Calculated properties

| compound | space group | case | method | remark | result | measured |
|---|---|---|---|---|---|---|
| Fe₃Ni | Pm3̄m | - | PW91 | doubtful | V/N 10.5 Å³ per atom | - |
| Mo3ReS8 | Imm2 | - | GGA-PBEsol | - | density of states within about 0.4 eV of the Fermi energy 0.241 states/eV per atom | - |
| bismuth antimonide (BiSb) | R3m | - | PET-MAD-S 1.6 (machine-learned potential) | - | V/N 34.3 Å³ per atom | - |
| LiAg | P3m1 | uniaxial ε_[112̄0] = +3%, ε⊥ = 0 | WC | - | density of states within about 0.2 eV of the Fermi energy 0.333 states/eV per atom; mean carrier speed at the Fermi energy 9.653 10⁵ m/s; uniaxial stress (+ tensile, − compressive) 1.715 GPa | - |
| SnGeSi₂O₈ | P3m1 | - | GGA-PBE | - | effective mass of electrons 0.55 mₑ | - |
| Hf₂ZrTiO₈ | Pmm2 | external pressure of 5 GPa | optB88-vdW | doubtful: the differences between the cells may be largely numerical noise or rounding | effective mass of electrons 1.28 mₑ | - |
| WZrSeTe₃ | P3m1 | - | rev-vdW-DF2 | - | density of states within about 0.2 eV of the Fermi energy 0.334 states/eV per atom | - |
| sodium bismuth sulfide (NaBiS₂) | I4₁/amd | - | vdW-DF-cx | - | V/N 23.7 Å³ per atom | - |
| Mo3P | I-42m | -2.25% uniaxial strain along [001] | GGA-PBE | - | density of states within about 0.4 eV of the Fermi energy 0.667 states/eV per atom | - |
| Zn2SnGeN4 | Pc | -1% uniaxial strain along [100] | DFT-LDA | - | calculated lowest direct band-gap energy E_dir 1.099 eV | - |
| Ge₅Si₉ | Cm | shear strain of +3.6% between the [001] and [010] directions | HSE06@PBE | doubtful: the k-points may have missed a band edge, or a crossing of bands | calculated VBM–CBM gap 0.94 eV | - |
| rhombohedral AlLaO₃ | - | at the lattice parameters of AlInO₃ | SCAN | - | direction-averaged hole mass mh (harmonic mean) 0.883 mₑ | - |
| wurtzite magnesium telluride | P6₃mc | (112̄0) in-plane biaxial strain of +2%, no out-of-plane cell relaxation | HSE03 | - | calculated lowest direct band-gap energy E_dir 2.843 eV | unstrained MgTe (β, wurtzite, P63mc): band gap 3.49 eV (direct) |
| titanium orthosilicate (TiSiO₄) | Pnc2 | (001) in-plane biaxial strain of -3%, no out-of-plane cell relaxation | RPBE | - | calculated lowest direct band-gap energy E_dir 2.930 eV | - |
| TaCoCu | Cmcm | +4.5% shear strain between [001] and [010] | GGA-PBE | - | density of states within about 0.4 eV of the Fermi energy 1.163 states/eV per atom; spin polarisation near the Fermi level -1.99 %; maximum spin magnetic moment on a single atom 0.918 μB | - |
| InAlSb₂ | P3m1 | - | GGA-PBE | - | direction-averaged hole mass mh (harmonic mean) 0.098 mₑ | - |